Calculated properties

When Fr2CuBrCl6 (I4/mmm) is calculated with r²SCAN+rVV10, the electron mass (in the ab plane) is 0.31 m_e.
When orthorhombic Bi₃BS₆ (#36) is calculated with r2SCAN, the electron mass (along a) is 0.26 m_e, the electron mass (along b) is 0.41 m_e and the electron mass (along c) is 0.57 m_e.
We ran r²SCAN+rVV10 on monoclinic BaMgGeS₄ (#11) and found that its electron mass (along b) is 0.59 m_e, its electron mass (along [101]) is 0.63 m_e and its electron mass (at 18° from [10−1]) is 2.4 m_e.
When V2O3F (Cmcm) is calculated with r²SCAN+U, the electron mass (along c) is 1.7 m_e, the electron mass (along a) is 1.8 m_e and the electron mass (along b) is 2.1 m_e.
When Ba3Sc2WO9 (P-3m1) is calculated with r2SCAN, the electron mass (in the ab plane) is 1.0 m_e and the electron mass (along c) is 1.3 m_e.
When Ca2NiWO6 (C2/m) is calculated with r²SCAN+U, the electron mass (along b) is 4.6 m_e, the electron mass (at 7° from the normal to the ab plane) is 5.2 m_e and the electron mass (at 7° from a) is 10 m_e.
When Cu2Fe2Ge4O13 (P21/m) is calculated with r²SCAN+U, the electron mass (along b) is 46 m_e.
When triclinic CePdCl₆ (#2) is calculated with r²SCAN+rVV10, the electron mass (at 12° from b) is 3.8 m_e and the electron mass (at 12° from a) is 5.4 m_e.
We ran r2SCAN on MgAuF6 (C2/c) and found that its electron mass (at 12° from c) is 2.3 m_e, its electron mass (along b) is 3.8 m_e and its electron mass (at 12° from the normal to the bc plane) is 6.9 m_e.
When hexagonal Zn₄OF₆ (#186) is calculated with r2SCAN, the electron mass (in the ab plane) is 0.37 m_e and the electron mass (along c) is 0.39 m_e.
When triclinic C₁₈H₁₂MnN₂O₄ (#2) is calculated with r²SCAN+rVV10, the electron mass (at 4° from [101]) is 2.9 m_e and the electron mass (at 19° from [11−1]) is 42 m_e.
When trigonal MgTcBr₆ (#162) is calculated with r²SCAN+rVV10, the electron mass (in the ab plane) is 7.6 m_e and the electron mass (along c) is 6.6 m_e.
We ran r²SCAN+rVV10 on monoclinic K₂Pu₃Cl₈ (#12) and found that its electron mass (along c) is 2.0 m_e and its electron mass (along b) is 4.6 m_e.
We ran r2SCAN on orthorhombic Rb₂MgH₄ (#62) and found that its electron mass (along a) is 0.57 m_e, its electron mass (along b) is 0.81 m_e and its electron mass (along c) is 1.4 m_e.
When monoclinic LiNiPaS₃ (#11) is calculated with r2SCAN, the electron mass (along b) is 7.7 m_e, the electron mass (along a) is 8.2 m_e and the electron mass (normal to the ab plane) is 18 m_e.
When trigonal Mg₂GeBr₆ (#162) is calculated with r²SCAN+rVV10, the electron mass (in the ab plane) is 0.57 m_e and the electron mass (along c) is 6.7 m_e.